| Compound | Symmetry | Functional | Result |
|---|---|---|---|
| PbIrScMg | F4̄3m | TASK | calculated band-gap energy 0.30 eV |
| IrRuSi2 | Pmn21 | PET-OMat-S (machine-learned potential) | lowest zone-center optical phonon frequency (negative if imaginary) 95.64 1/cm |